r2SCAN meta-GGA gives the (100) surface of Sc5ZrN4 (space group C2/m) a work function of 2.63 eV.
the study of a defect (r²SCAN, against HSE06's band edges) predicts that Ni_i in Al2Si2O7 (space group C2/c) has a defect's formation energy in mid-gap, under the growth that favours it of 2.63 eV and an interstitial's formation energy in mid-gap, from its element of 2.63 eV.